Calculated properties

Calculations on a (110)-oriented Ga2PdRu surface (Fm-3m, No. 225) (4.3 Å slab) with DFT (LDA) (remark: doubtful: it includes the strain energy of another functional's geometry) yield a γ_surf of 1.68 J m⁻².
Calculations on a (110)-oriented RuTa8 surface (I4/mmm, No. 139) (6.9 Å slab) with r2SCAN+SOC (remark: doubtful: it includes the strain energy of another functional's geometry) yield a γ_surf of 2.83 J m⁻².
Calculations on a (101)-oriented ordered Sr2.5Ca0.5Zn2 surface (P4/mmm, No. 123) (11.3 Å slab) with BEEF-vdW (remark: doubtful: it includes the strain energy of another functional's geometry) yield a γ_surf of 0.64 J m⁻².
With DFT-r2SCAN, we obtain for the (100) surface of HgTl4S2 (P-1) (15.5 Å film) a γ_surf of 0.20 J m⁻².
Calculations on a (010)-oriented NiPS surface (P21/c, No. 14) (8.2 Å slab) with HSE12s (remark: doubtful: it includes the strain energy of another functional's geometry) yield a γ_surf of 0.25 J m⁻².
With DFT-HSE06, we obtain for a (11-20)-oriented CoSrAsO6 surface (P312, No. 149) (7.3 Å slab) a γ_surf of 0.63 J m⁻².
With DFT-PBEsol, we obtain for a (010)-oriented wolframite WNiO4 surface (5.6 Å slab) (remark: not the ground state) a γ_surf of 1.05 J m⁻².
With WC, we obtain for a (110)-oriented GaCuRhTa surface (F-43m, No. 216) (10.8 Å slab) (remark: doubtful: it includes the strain energy of another functional's geometry) a γ_surf of 2.00 J m⁻².
Calculations on the (11-20) surface of Mg4IrPtAl2 (P-6m2) (6.5 Å film) with DFT-r2SCAN yield a γ_surf of 1.37 J m⁻².
With DFT-HSE06, we obtain for a (11-20)-oriented In5Te2SeS2 surface (R-3m, No. 166) (4.1 Å slab) (remark: doubtful: it includes the strain energy of another functional's geometry) a γ_surf of 0.08 J m⁻².
Calculations on a (010)-oriented TiZrThO6 surface (Cm, No. 8) (7.8 Å slab) with SevenNet-0 (machine-learned potential) yield a γ_surf of 0.78 J m⁻².
With DFT-PBEsol, we obtain for a (10-10)-oriented In3NiMg3Ge2 surface (P-62m, No. 189) (12.5 Å slab) a γ_surf of 0.68 J m⁻².
Calculations on a (11-20)-oriented NbAlCN surface (P3m1, No. 156) (9.7 Å slab) with DFT-PBEsol yield a γ_surf of 1.67 J m⁻².
With DFT-PBEsol, we obtain for a (101)-oriented AlNiNO surface (P4/nmm, No. 129) (12.5 Å slab) a γ_surf of 0.75 J m⁻².
Calculations on a (11-20)-oriented NiPdLa2Sb2 surface (P-6m2, No. 187) (9.0 Å slab) with vdW-DF2 (remark: doubtful: it includes the strain energy of another functional's geometry) yield a γ_surf of 0.79 J m⁻².
Calculations on a (010)-oriented ordered W0.5Mo0.5 surface (Amm2, No. 38) (4.4 Å slab) with PET-OMat-S (machine-learned potential) yield a γ_surf of 2.85 J m⁻².
Calculations on a (10-10)-oriented PtTi6Ge2 surface (P-62m, No. 189) (6.2 Å slab) with PET-OMat-S (machine-learned potential) yield a γ_surf of 1.95 J m⁻².
Calculations on a (100)-oriented AlAu6Pd2 surface (C2/m, No. 12) (7.0 Å slab) with r2SCAN+SOC (remark: doubtful: it includes the strain energy of another functional's geometry) yield a γ_surf of 0.99 J m⁻².
With DFT-r2SCAN, we obtain for a (010)-oriented Ag6Au2Sb surface (Immm, No. 71) (4.3 Å slab) a γ_surf of 0.97 J m⁻².
With SevenNet-0 (machine-learned potential), we obtain for the (11-20) surface of Y2InP (R-3m) (3.9 Å film) a γ_surf of 1.08 J m⁻².
With PET-MAD-S 1.6 (machine-learned potential), we obtain for a (101)-oriented PdNb surface (P4/mmm, No. 123) (13.8 Å slab) a γ_surf of 2.25 J m⁻².
Calculations on the (100) surface of CaPd2Sn (Pmmn) (11.4 Å film) with DFT-HSE06 (remark: doubtful: it includes the strain energy of another functional's geometry) yield a γ_surf of 1.00 J m⁻².
With DFT-PBEsol, we obtain for the (110) surface of La2CrGa6 (Fm-3m) (12.6 Å film) (remark: not the ground state) a γ_surf of 1.35 J m⁻².
Calculations on a (010)-oriented Ir5Mo surface (C2/m, No. 12) (7.7 Å slab) with DFT-PBEsol yield a γ_surf of 3.47 J m⁻².